PBEsol on HSE06 geometries run on 2H-aluminium nitride, Zr substituting for Al neighboring a N vacancy, charge 0, spin 1, about Cs symmetry, nucleus: N with 4 Al at 1.88 to 1.92 Å, 3.64 Å from the atom with the most spin, mean of 2 alike finished: ¹⁴N Fermi contact hyperfine constant = 7.78 MHz, axial part b of the ¹⁴N hyperfine interaction (A∥ = a_iso + 2b) = 1.04 MHz, quadrupolar coupling constant CQ for nitrogen-14 = 0.19 MHz, spin-up minus spin-down electron count in the atom's Voronoi cell = 0.047 electrons